Computed values

| Crystal | Space group | System | Method | Result |
|---|---|---|---|---|
| LiBa4Ag3 | Pmm2, #25 | - | r²SCAN | phonon-limited resistivity at 300 K along the best direction in r2SCAN, with any correction for spin-orbit coupling 38.29 μΩ cm |
| Ca2Rh2Al | Immm, #71 | - | r²SCAN | phonon-limited resistivity at 300 K along the best direction in r2SCAN, with any correction for spin-orbit coupling 8.25 μΩ cm |
| Y3Ge5 | Fdd2 | - | r²SCAN | phonon-limited resistivity at 300 K along the best direction in r2SCAN, with any correction for spin-orbit coupling 67.95 μΩ cm |
| ZrNi2Zn3 | P6/mmm, #191 | - | r²SCAN | phonon-limited resistivity at 300 K along the best direction in r2SCAN, with any correction for spin-orbit coupling 17.88 μΩ cm |
| Zr4CN | I4_1md, #109 | - | r²SCAN | phonon-limited resistivity at 300 K along the best direction in r2SCAN, with any correction for spin-orbit coupling 37.48 μΩ cm |
| ZrNbRh6 | Fm-3m, #225 | spin-orbit: if heavy | r²SCAN | phonon-limited resistivity at 300 K along the best direction in r2SCAN, with any correction for spin-orbit coupling 9.50 μΩ cm; ratio of the highest to the lowest resistivity by direction in r2SCAN, with any correction for spin-orbit coupling 1.00; phonon-limited resistivity at 77 K by Ziman's formula 1.26 μΩ cm; rise of the phonon-limited resistivity with temperature at 300 K in r2SCAN, with any correction for spin-orbit coupling 0.368 % per K; Drude lifetime of the electrons at 300 K in r2SCAN, with any correction for spin-orbit coupling 15.0 fs; plasma energy in r2SCAN, with any correction for spin-orbit coupling 5.86 eV |
| PrNiIn4 | Cmcm, #63 | - | r²SCAN | phonon-limited resistivity at 300 K along the best direction in r2SCAN, with any correction for spin-orbit coupling 18.45 μΩ cm |
| Sc2NS | P63/mmc | - | r²SCAN | phonon-limited resistivity at 300 K along the best direction in r2SCAN, with any correction for spin-orbit coupling 18.97 μΩ cm |